Calculated properties

| crystal | symmetry | case | theory | remark | surface formation energy [J m⁻²] |
|---|---|---|---|---|---|
| La2Cu2O5 | Pbam | (010) surface, 10.4 Å film | r²SCAN+D3(BJ) | - | 0.98 |
| cubic TaCo2Ga | Fm-3m, No. 225 | (110)-oriented surface, 4.2 Å film | PET-OMat-S (machine-learned potential) | - | 1.88 |
| Ba2NiGe | R3m | (11-20) surface, 8.5 Å film | PET-OMat-S (machine-learned potential) | - | 0.40 |
| CrAl2 | I41/amd | (001) surface, 11.5 Å film | HISS | doubtful: it includes the strain energy of another functional's geometry | 1.13 |
| trigonal HfZrN | P3m1, No. 156 | (11-20)-oriented surface, 4.8 Å film | PET-OMat-S (machine-learned potential) | - | 1.91 |
| Sr2PdAg | P21/m | (010) surface, 4.6 Å film | DFT-r2SCAN | - | 0.66 |
| CdHg4SSe4 | Imm2 | (010) surface, 8.6 Å film | r²SCAN+D3(BJ)+SOC | doubtful: it includes the strain energy of another functional's geometry | 0.33 |
| rhombohedral InAl3BAs5 | R3m, No. 160 | (11-20)-oriented surface, 5.9 Å film | DFT-PBEsol | - | 0.54 |
| rhombohedral Cr2Pd2C | R-3m, No. 166 | (10-11)-oriented surface, 7.2 Å film | DFT-HSE06 | doubtful: it includes the strain energy of another functional's geometry | 0.21 |
| monoclinic Ba2PdPH | P2_1/m, No. 11 | (010)-oriented surface, 4.4 Å film | DFT-r2SCAN | - | 0.52 |
| CdInSbS | R3m | (11-20) surface, 11.0 Å film | DFT-PBEsol | - | 0.30 |
| orthorhombic LaNi2GeN | Cmcm, No. 63 | (100)-oriented surface, 7.3 Å film | DFT-r2SCAN | - | 1.59 |
| BaRh2Zn | R-3m | (11-20) surface, 6.6 Å film | DFT-r2SCAN | - | 1.13 |
| monoclinic Tl2Te3 (dithallium tritelluride) | C2/c, No. 15 | (010)-oriented surface, 12.9 Å film | DFT-r2SCAN | - | 0.21 |
| trigonal CdZn2S2Te | P3m1, No. 156 | (11-20)-oriented surface, 10.2 Å film | SevenNet-l3i5 (machine-learned potential) | - | 0.22 |
| BiIn2GaS6 | P21/m | (010) surface, 5.7 Å film | DFT-r2SCAN | - | 0.51 |
| tetragonal ZrTiAs | I4/mmm, No. 139 | (100)-oriented surface, 3.7 Å film | r²SCAN+SOC | doubtful: it includes the strain energy of another functional's geometry | 1.99 |
| Ge2HfTiO6 | R3m | (11-20) surface, 8.4 Å film | DFT-r2SCAN | - | 0.76 |
| trigonal ordered Ga0.75Al0.25P0.25Sb0.75 | P3m1, No. 156 | (11-20)-oriented surface, 4.2 Å film | DFT-HSE06 | - | 0.41 |
| cubic Ti2MoAu | Fm-3m, No. 225 | (110)-oriented surface, 8.9 Å film | DFT-HSE06 | doubtful: it includes the strain energy of another functional's geometry | 2.15 |
| orthorhombic Mo2C (dimolybdenum carbide) | Pnnm, No. 58 | (010)-oriented surface, 7.8 Å film | optB88-vdW | doubtful: it includes the strain energy of another functional's geometry | 3.18 |
| RuPtAl4 | R-3m | (11-20) surface, 8.3 Å film | BEEF-vdW | doubtful: it includes the strain energy of another functional's geometry | 1.36 |
| tetragonal Pd2AuCu3 | P4/mmm, No. 123 | (110)-oriented surface, 8.6 Å film | SOGGA | doubtful: it includes the strain energy of another functional's geometry | 1.69 |
| tetragonal SrFeB | P4/nmm, No. 129 | (100)-oriented surface, 9.2 Å film | DFT-PBEsol | - | 1.43 |